[RPBE] As-doped Σ5 (310)[001] symmetric tilt grain boundary of bcc Mo, one solute atom per 0.78 nm² (remark: only its sign in r2SCAN was checked against measurements): free-surface minus interface segregation energy per solute atom (Rice-Wang, negative = embrittling), with the most stable site on either fracture surface = -2.22 eV